First-principles data

r²SCAN+D3(BJ)-ATM gives BaSi₄O₉ (P6̄c2) an E_f of -3.13 eV atom⁻¹.
r2SCAN gives MgAg₂GeSe₄(100) (I4̄) (14.8 Å thick layer) an IP of 6.20 eV.